{"formula": "orthorhombic Zr4BN", "sg": "Imma, no. 74", "xc": "r2SCAN", "real permittivity ε′ at 633 nm": -4.0, "imaginary dielectric function ε2(633 nm)": 16}
{"formula": "La3CuAl2O9", "sg": "P-3m1", "xc": "r2SCAN", "bandgap pressure coefficient αP [meV/GPa]": 7.6, "calculated volumetric deformation potential of the energy gap [eV]": -1.55, "calculated volume deformation potential of the minimum direct band gap [eV]": -1.57, "normalized volume derivative of the magnetic moment, (V/M)(dM/dV)": -0.03, "modulus of hydrostatic compression [GPa]": 203}
{"formula": "hexagonal ZnAg3Ba", "sg": "P63/mmc, no. 194", "xc": "r2SCAN", "abs. cross section per particle volume (small sphere in water, 400–700 nm) [μm²/μm³]": 26, "abs. cross section per particle volume (small sphere in water, 700–1350 nm) [μm²/μm³]": 5.9}
{"formula": "hexagonal IrFe2Ba3O9", "sg": "P63mc, no. 186", "xc": "r2SCAN+U", "bandgap pressure coefficient αP [meV/GPa]": -10.3, "calculated volumetric deformation potential of the energy gap [eV]": 1.30, "calculated volume deformation potential of the minimum direct band gap [eV]": 2.63, "normalized volume derivative of the magnetic moment, (V/M)(dM/dV)": 0.11, "modulus of hydrostatic compression [GPa]": 126}